Computed values

ordered Sn0.5Ge0.5O2 (100) [#113] (6.9 Å film) was studied in GGA-PBEsol, where its electron affinity equals 6.24 eV.
Within LDA, Li3PSe4 [#121] is found to have a m_e* of 0.95 mₑ.
A Cl substitutional on N (ClN) (next to 4 Hf and 2 Zr) in ordered Hf0.5Zr0.5N [#51] (1 in 16) was studied in GGA-PBEsol, where its density of states N(E) averaged over approximately E_F ± 0.4 eV equals 0.274 states/eV per atom.
Within vdW-DF2, an As substitutional on Se (AsSe) (next to 1 Nb and 2 W) in NbWSe4 [#51] (1 in 16) (remark: doubtful: it includes the strain energy of another functional's geometry) is found to have an energy of substitution of 1.46 eV.
Within GGA-PBEsol, TaVC2 (110) [#123] (4.3 Å film) is found to have a surface energy σ of 1.80 J/m².
In the lab, MgB2 (P6/mmm) shows a formation enthalpy of -13.3 kcal/mol (298 K). hexagonal MgB2 was studied in GGA-PBE, where its enthalpy of formation equals -0.13 eV atom⁻¹.
A Hf substitutional on vanadium (Hf_V) in cubic V3Si (1 in 24) was studied in GGA-PBEsol, where its energy of substitution equals 1.09 eV.
Within LDA, a sheet of AlSe is found to have an IP of 6.06 eV.